Simulation summary

trigonal PtTe2 (platinum ditelluride) [P-3m1], +1% equibiaxial strain in (10-10) by PBE+D3(BJ) -> lowest zone-centre optic mode frequency (negative when imaginary) 100.3 1/cm
rhombohedral GaScO3 [R32], -1% equibiaxial strain in (0001) by DFT (PBE) -> out-of-plane strain normal to (0001) 0.865 %
cubic AlSr2SbO6 [Fm-3m] by DFT (PBE) -> total (electronic + ionic) dielectric constant 20.8
tetragonal ZrSe2 (zirconium diselenide) [P4_2/nmc] by DFT-LDA -> ΔHf -1.14 eV atom⁻¹
trigonal B2NP [P3m1] by hybrid DFT (HSE06) -> computed band gap 1.02 eV
orthorhombic SbTaCl8 [Cmmm], 1 GPa by optB88-vdW -> harmonic average of the effective mass of holes over crystal directions 1.127 m_0
orthorhombic NaGe2N3 [Cmc2_1] by DFT (PBE) -> lowest zone-centre optic mode frequency (negative when imaginary) 147.3 1/cm, average high-frequency dielectric constant 5.177, polarization-averaged long-wavelength refractive index 2.275
tetragonal SnAs2Se4 [I-4m2] by WC (remark: doubtful) -> density of electronic states g(E) within roughly 0.2 eV on either side of the Fermi level 0.280 states/eV per atom
CrCl3 (chromium(III) chloride), atomically thin sheet, +3% in-plane biaxial strain by LDA (VWN) -> computed band gap 1.43 eV
In3GaTe4 [I422] by HSEsol -> computed direct band gap 0.516 eV
trigonal GeSSe [P3m1] by DFT-LDA (remark: doubtful: it includes the strain energy of another functional's geometry) -> ΔHf -0.22 eV atom⁻¹
tetragonal GeHf5N8 [I-4], -2% equibiaxial strain in (001) by DFT (PBE) -> mean atomic volume 14.8 Å3/atom
trigonal ordered PbSe0.5Te0.5 [P3m1] by DFT (PBE) -> mean atomic volume 40.9 Å3/atom
tetragonal WSnS5 [I4mm] by PET-MAD-S 1.6 (machine-learned potential) (remark: without LO-TO splitting) -> highest Γ-point phonon frequency 539 1/cm
W4S5Se3 [Pm], +2% biaxial strain in the (001) plane by r2SCAN+D3(BJ) -> computed band gap 0.74 eV
monoclinic ordered Ta0.5Nb0.5N [Cm], uniaxial strain ε = -1.2% along [001] by DFT-LDA -> mean atomic volume 11.0 Å3/atom